First-principles data

PBEsol on HSE06 geometries predicts that Ag_Si in α-quartz silica (No. 154) (charge 0, spin 1/2, about C2 symmetry, nucleus: Si with 4 O at 1.61 to 1.62 Å, 4.13 Å from the atom with the most spin, mean of 2 alike) (remark: HSE06, which gave the structure, may spread the hole too far) has a N↑ − N↓ in the atom's Voronoi cell of 0.001 electrons.
DD-PBE0 on HSE06 geometries predicts that V_Si in diamond cubic silicon (No. 227) (charge +1, spin 1/2, about D2d symmetry, nucleus: Si with 4 Si at 2.34 to 2.39 Å, 2.35 Å from the atom with the most spin, mean of 8 alike) (remark: the ground state is unsure; may not be the lowest state of this charge; not fully relaxed; not the lowest state that a search found) has a N↑ − N↓ in the atom's Voronoi cell of 0.020 electrons.
DD-PBE0 on HSE06 geometries gives the (V_O–Ti_Hf) defect complex in monoclinic hafnium oxide (charge +1, spin 1/2, on the O site with 3 Hf at a mean 2.08 Å, about C1 symmetry, nucleus: Ti with 6 O at 1.96 to 2.28 Å, part of the defect and with the most spin) a N↑ − N↓ in the atom's Voronoi cell of 0.868 electrons.
r²SCAN on HSE06 geometries predicts that the (N_i–H_i) defect complex in 4H-silicon carbide (4H polytype, charge +1, spin 1/2, about Cs symmetry, nucleus: C with 4 Si at 1.85 to 1.91 Å, 3.73 Å from the atom with the most spin, mean of 2 alike) has a N↑ − N↓ in the atom's Voronoi cell of 0.047 electrons.